Computed values

layer-doped Pca21 ZrO$_{2}$ (Al cation fraction 6.25%, adjacent cation planes parallel to the ab plane filled in succession, charge compensated by vacancies on 1.56% of the O sublattice) (σ = 0, Zr$_{30}$Al$_{2}$O$_{63}$ cell, uniform +P → tetragonal → −P switching) was studied in HSE06 on r²SCAN+rVV10 geometries (remark: not checked against measurements; the reversed state isn't stable), where its kinetic barrier to reach the tetragonal polymorph equals 26.5 meV per formula unit.

polar orthorhombic Hf$_{0.5}$Zr$_{0.5}$O$_{2}$ (space group 29) with cation-site Ba at 3.12% and compensating O vacancies on 1.56% of the O sublattice (-2% biaxially strained (111) film, disorder represented by a single Zr$_{16}$Hf$_{15}$BaO$_{63}$ SQS, concerted polarization flip along the tetragonal pathway) was studied in r²SCAN+rVV10 (remark: not checked against measurements; the tetragonal structure is distorted; the reversed state isn't stable), where its kinetic barrier to reach the tetragonal polymorph equals 37.1 meV per formula unit.

polar orthorhombic Hf$_{0.5}$Zr$_{0.5}$O$_{2}$ (space group 29) with cation-site Eu at 12.5% and compensating O vacancies on 3.12% of the O sublattice (no applied stress, one quasirandom Hf$_{14}$Zr$_{14}$Eu$_{4}$O$_{62}$ supercell, single-domain homogeneous reversal by way of the T phase (P4_2/nmc)) was studied in r²SCAN+rVV10 (remark: not checked against measurements; the tetragonal structure is distorted; the reversed state isn't stable), where its kinetic barrier to reach the tetragonal polymorph equals 23.6 meV per formula unit.